1. the reaction Si3H8* → SiH3SiHSiH3* + H* on Si-terminated C49-TiSi2(021) (axes a < c < b): harmonic transition-state theory on RPBE//rev-vdW-DF2 (remark: further bonds break past the saddle) common logarithm of the rate constant of the back reaction in s⁻¹ per site, at 300 °C and unit coverages 4.3, log₁₀ of the surface reaction probability per collision from the gas phase at 300 °C -8.6
2. solution-phase binding step Cl⁻ + [SbCl4(H2O)]⁻ ⇄ [SbCl5]²⁻ + H2O (solvent: water): PBE0-D3(BJ)/SMD//B3LYP-D4 with 12 explicit outer waters (remark: the same calculation in ωB97M-V/SMD missed its lab check; the method's mean absolute error on like measurements is 2.2 log units) binding constant expressed as log10 K at 25 °C -1.5
3. (2×1)-reconstructed Si(100) carrying one Cl on every dimer atom, etch step (*Si)SiCl3 → *SiCl + SiCl2(g) (SiCl2 leaving; once the site has reacted with 2 HCl), 1.18 nm² slab cell: rev-vdW-DF2//r2SCAN+rVV10 (remark: r2SCAN+rVV10 missed its lab check on barriers; includes the strain of a crowded layer) barrier height 1.44 eV, barrier for the reverse step, starting from the adsorbed products 0.74 eV
4. CuBaN (space group C2/c), structure optimized with r2SCAN, axes chosen so that a > c > b: r2SCAN + Boltzmann transport with a constant mean free path (remark: this method missed its lab check; its Fermi surface is small, so slight doping could change this greatly; it has a gap, or nearly one, in some functional, so may be no metal; the bands' parts of the mean Hall coefficient nearly cancel, so unequal scattering could change even its sign; so anisotropic that a polycrystal's value can lie far from the mean) ordinary RH at 295 K (low-field limit, directional average, negative if electron-like) -426 ×10⁻¹⁰ m³/C